| Compound | System | Theory | Remark | Result |
|---|---|---|---|---|
| reaction Al(C2H5)2(EtCp)* → Al(C2H5)(EtCp)* + C2H5* on Al/Ru-terminated RuAl(110) | - | harmonic transition-state theory on rev-vdW-DF2 | this method missed its lab check on barriers; an adsorbate's ring lies on the surface, and has nearly left its metal | decadic logarithm of the forward rate coefficient in s⁻¹ at 200 °C 12.0; decadic logarithm of the forward rate coefficient in s⁻¹ at 300 °C 12.3; decadic logarithm of the forward rate coefficient in s⁻¹ at 400 °C 12.5; log10 of the reverse rate coefficient in s⁻¹ per surface site at 300 °C, for unit coverages of the reacting species 9.4 |
| dissociation of adsorbed (CH<sub>3</sub>)<sub>3</sub>CNH<sub>2</sub> into adsorbed (CH<sub>3</sub>)<sub>3</sub>CNH and H on O-precovered Mo(110) (10.7 O atoms per nm²) | periodic surface cell of 1.12 square nanometres | harmonic transition-state theory on rev-vdW-DF2 | this method missed its lab check on clean surfaces' barriers; the layer has a lower arrangement that the search missed; the barrier may be too high, as the path starts above the reactants' lowest state; the layer rearranges into a higher form than its reference, and a lower one may exist; may be too fast, as any rise to the separated fragments isn't counted | decadic logarithm of the forward rate coefficient in s⁻¹ at 200 °C 0.3; decadic logarithm of the forward rate coefficient in s⁻¹ at 300 °C 2.5; decadic logarithm of the forward rate coefficient in s⁻¹ at 400 °C 4.1 |
| CH<sub>2</sub>(ads) → CH(ads) + H(ads) on CoSi<sub>2</sub>(110) with mixed Co/Si termination | - | harmonic transition-state theory on r²SCAN+rVV10//rev-vdW-DF2 | the same calculation in rev-vdW-DF2 missed its lab check on barriers; a much lower path may exist | decadic logarithm of the forward rate coefficient in s⁻¹ at 200 °C -0.8; decadic logarithm of the forward rate coefficient in s⁻¹ at 300 °C 1.7; decadic logarithm of the forward rate coefficient in s⁻¹ at 400 °C 3.4; log10 of the reverse rate coefficient in s⁻¹ per surface site at 300 °C, for unit coverages of the reacting species 3.0 |
| Rh(cyclo-CH<sub>2</sub>CHCHCHCHCH)* → Rh* + cyclo-CH<sub>2</sub>CHCHCHCHCH* on Rh(211) | - | harmonic transition-state theory on optB88-vdW//rev-vdW-DF2 | the same calculation in rev-vdW-DF2 missed its lab check on barriers; an adsorbate's ring lies on the surface, and has nearly left its metal | decadic logarithm of the forward rate coefficient in s⁻¹ at 200 °C 6.7; decadic logarithm of the forward rate coefficient in s⁻¹ at 300 °C 7.8; decadic logarithm of the forward rate coefficient in s⁻¹ at 400 °C 8.5 |
| decomposition of HN(CH<sub>3</sub>)<sub>2</sub>* to N(CH<sub>3</sub>)<sub>2</sub>* and H* on the Sc/Si-terminated (010) surface of ScSi indexed with c < a < b | - | harmonic transition-state theory on RPBE//rev-vdW-DF2 | - | decadic logarithm of the forward rate coefficient in s⁻¹ at 200 °C 3.1; decadic logarithm of the forward rate coefficient in s⁻¹ at 300 °C 4.8; decadic logarithm of the forward rate coefficient in s⁻¹ at 400 °C 5.9; log10 of the reverse rate coefficient in s⁻¹ per surface site at 300 °C, for unit coverages of the reacting species 0.6; common logarithm of the reaction probability per molecule striking the surface from the gas at 300 °C -7.6 |
| reaction AlCpI* → AlI* + (Cp)* on Al-terminated NiAl(100) | - | harmonic transition-state theory on RPBE//rev-vdW-DF2 | an adsorbate's ring lies on the surface, and has nearly left its metal; the barrier may be far too high, as the path may not begin at the reactant's lowest pose; further bonds break past the saddle | decadic logarithm of the forward rate coefficient in s⁻¹ at 200 °C 8.5; decadic logarithm of the forward rate coefficient in s⁻¹ at 300 °C 9.3; decadic logarithm of the forward rate coefficient in s⁻¹ at 400 °C 9.9 |
| splitting of adsorbed MoF<sub>3</sub> into adsorbed MoF<sub>2</sub> and one fluorine adatom on the silicon-terminated (10-11) plane of hexagonal MoSi<sub>2</sub> | - | harmonic transition-state theory on r²SCAN+rVV10//rev-vdW-DF2 | the same calculation in rev-vdW-DF2 missed its lab check on barriers; the surface itself rearranges; a bond is so stretched that an adsorbate may be little more than its pieces; the saddle has no imaginary mode on a rigid slab; the path may not begin at the reactant's pose | decadic logarithm of the forward rate coefficient in s⁻¹ at 200 °C 9.8; decadic logarithm of the forward rate coefficient in s⁻¹ at 300 °C 10.2; decadic logarithm of the forward rate coefficient in s⁻¹ at 400 °C 10.5 |
| Pt(CH<sub>2</sub>CHCH<sub>2</sub>)(CH<sub>2</sub>CHCH)* → Pt(CH<sub>2</sub>CHCH<sub>2</sub>)* + CH<sub>2</sub>CHCH* on Pt(111) | - | harmonic transition-state theory on optB88-vdW//rev-vdW-DF2 | the same calculation in rev-vdW-DF2 missed its lab check on barriers | decadic logarithm of the forward rate coefficient in s⁻¹ at 200 °C 9.3; decadic logarithm of the forward rate coefficient in s⁻¹ at 300 °C 9.9; decadic logarithm of the forward rate coefficient in s⁻¹ at 400 °C 10.4; log10 of the reverse rate coefficient in s⁻¹ per surface site at 300 °C, for unit coverages of the reacting species 9.2 |